Calculated properties

| Crystal | System | Method | Remark | net Ru growth per cycle at 100 °C [atoms/nm²] | net Ru growth per cycle at 200 °C [atoms/nm²] | net Ru growth per cycle at 300 °C [atoms/nm²] |
|---|---|---|---|---|---|---|
| O2-based thermal ALD of ruthenium from [Ru(η⁶-p-cymene)(η⁴-1,3-cyclohexadiene)] on Ru(10-15) | doses: 10 Pa for 2 s then 100 Pa for 10 s, with 5 s purges, chd: 1,3-cyclohexadiene, cymene: p-cymene | a mean-field microkinetic model on rev-vdW-DF2 (worse than guessing on published processes) | this model missed its lab check; every site acts as a step edge in the model; the precursor already loosens a ligand as it lands; the model has no sink for the precursor's carbon, so any that stays limits growth; saturation is unsure, as dense layers rebuild the surface; no growth of Ru, with solid RuO2 favoured; that may be false, as this functional puts deposition too far uphill | 0.00 | 0.00 | 0.072 |